Computed values

- divanadium nitride (P-31m), migration of the F interstitial, at the highest saddle for diffusion in three dimensions, F next to 5 V and 3 N: DFT (r2SCAN) shortest F-V interatomic distance 1.92 Å, shortest F-N interatomic distance 2.14 Å, F offset from the nearest ideal V position 1.45 Å, F hop length 3.13 Å